Simulation summary

Zr(NEtMe)4 adsorbed on dried amorphous SiO2, with strained, exposed Si and 1.4 free OH per nm², coverage 0.69 per nm², intact
functional: r²SCAN+rVV10
remark: this method missed its lab check; one small patch, and a learned potential made the glass; the surface is metastable, as it has a lower form; at best metastable, as a reacted form is lower in r2SCAN+rVV10
adsorption energy (negative if bound): -2.84 eV

atomic H adsorbed on hydroxylated α-Al2O3(0001), with 5.1 terminal OH and 5.1 bridging OH per nm², coverage 0.73 per nm²
functional: RPBE-D3//r²SCAN+rVV10
remark: not checked against measurements
adsorption energy (negative if bound): -0.15 eV
adsorption energy (against half a free H2 molecule): 2.14 eV

SiF2 on OH/H-terminated Si(100)-(2×1), one of each per dimer, with the OH groups all on one side of the dimer row, molecular adsorption, coverage 0.85 nm⁻²
functional: RPBE-D3//r²SCAN+rVV10
remark: not checked against measurements; at best metastable, as a reacted form is lower in r2SCAN+rVV10
adsorption energy (negative if bound): -0.69 eV

SiMe3(NEt2) adsorbed on bare Mo(110), coverage 0.89 per nm², intact
functional: rev-vdW-DF2
remark: the same calculation in r2SCAN+rVV10 missed its lab check
adsorption energy (negative if bound): -0.96 eV